Mn4Al11 (P-1) | r2SCAN | elongation of the Wulff shape: 1.14 | Wulff shape flatness: 1.01 | percentage of total facet area from the dominant form in the equilibrium morphology: 14 % | mean surface energy of the equilibrium morphology: 1.478 J m⁻² | formation energy ΔEf for a 5 nm crystallite: -0.056 eV/atom | ECS sphericity: 0.95
Ag4Zn3Al2 (P-1) | r2SCAN+rVV10 | density: 8.13 g/cm3 | energy relative to competing phases: 12 meV per atom | cohesive energy per atom: 2.84 eV/atom | DOS at the Fermi level: 0.21 per eV per atom
monoclinic MgGa(HAsO₄)(AsO₄)·2H₂O (P2₁, monoclinic) | r2SCAN+rVV10 | ΔEf: -1.57 eV/atom
(100) cubic Bi₅S₈ surface (F-43m, cubic) | r2SCAN+rVV10 | work function: 5.44 eV
cubic Li₆CaCl₈ (Fm-3m, cubic) | r2SCAN+rVV10 | density: 2.18 g/cm3 | energy relative to competing phases: 35 meV per atom | cohesive energy per atom: 3.72 eV/atom
rhombohedral CsZr₂(AsO₄)₃ (R-3c, rhombohedral) | r2SCAN | total magnetic moment per atom: 0.00 Bohr magnetons per atom
(31-1) monoclinic Ca₂Ti₃O₈ surface (C2/m, monoclinic) | band alignment in G0W0 (on r2SCAN's bands) | IP (G0W0, most stable surface): 7.83 eV | electron affinity χ at the G_0W_0 level: 2.94 eV
(01-12) trigonal NiCuAl surface (P-3m1, trigonal), spin-unpolarized | r2SCAN | work function: 4.82 eV
rhombohedral In₅Bi (R32, rhombohedral) | PBEsol | total magnetic moment per atom: 0.00 Bohr magnetons per atom
VTe2I2 (C2/m), (021) surface | r2SCAN+D4 | surface energy γ: 0.14 J m⁻²
InAs, Zr on the In site (ZrIn) | a hydrogen-like model (on r2SCAN+rVV10's band mass) (remark: a hydrogen-like estimate) | donor level below the CBM (HSE06): 0.00 eV | ionisation energy of the defect's deepest level with respect to the nearer band edge (HSE06): 0.00 eV
tetragonal Ba₂ZnN₂ (I4/mmm, tetragonal), neutral vacancy on the Zn sublattice (VZn) | r2SCAN | net moment change per monovacancy (ΔM_vac): 2.05 μB
monoclinic Ti₂TaC₂ (C2/c, monoclinic), Mn in dilute solid solution | r2SCAN | solution energy of Mn: 1.14 eV | manganese solution energy E_sol at saturation: 1.22 eV | misfit volume of Mn: -3.8 Å^3
Cu2ZnSiTe3S (Cm), (010) surface | r2SCAN (remark: on (010), C next to Cu and Zn, H to Cu and Te) | energy of dissociatively adsorbed CH₄ with adjacent fragments, using the r²SCAN functional: 1.11 eV
Zr2Tc (Cmcm), (011) surface | r2SCAN | work function: 3.47 eV
monoclinic PdIn₁₆Ge₁₆Te₄₇ (Cm, monoclinic) | r2SCAN+rVV10 | total magnetic moment per atom: 0.00 Bohr magnetons per atom